Calculated properties

| crystal | system | theory | remark | result |
|---|---|---|---|---|
| amorphous Si₃N₄ with NH₂ and NH surface densities of 4.3 and 4.3 nm⁻² | etch step (*N)3Si(NH2) + HF(g) + NH3(g) → (*N)2SiF(NH2) + *NH + NH3(g) (HF breaking the Si-N back bond, with NH3 as the proton's relay), reaction site: Si, initial bonds to N: 1.72, 1.75, 1.77 and 1.77 Å, bond broken: 1.77 Å, cell area: 1.16 nm² | HSE06-D3(BJ)//r2SCAN+rVV10 | not checked against measurements; one patch of a glass that a learned potential made; one site of one small amorphous model; the surface is metastable, as it has a lower form | energy of co-adsorption of both molecules prior to reaction (exothermic negative) -1.59 eV |
| amorphous SiO₂ surface with 1.4 free OH/nm² | etch step (*O)2Si(OH)2 + H2O(g) + H2O(g) → (*O)Si(OH)3 + *OH + H2O(g) (H2O breaking the Si-O back bond, with a second H2O as the proton's relay; once the site has reacted with 1 H2O), reaction site: Si, initial bonds to O: 1.61, 1.62, 1.63 and 1.63 Å, bond broken: 1.63 Å, cell area: 1.45 nm² | HSE06-D3(BJ)//r2SCAN+rVV10 with a ωB97M-V cluster correction | not checked against measurements; one patch of a glass that a learned potential made; one site of one small amorphous model; the surface is metastable, as it has a lower form | energy of co-adsorption of both molecules prior to reaction (exothermic negative) -1.20 eV; ΔE (separated reactants → separated products) -0.12 eV; relative energy of the adsorbed product state (separated reactants = 0) -0.56 eV |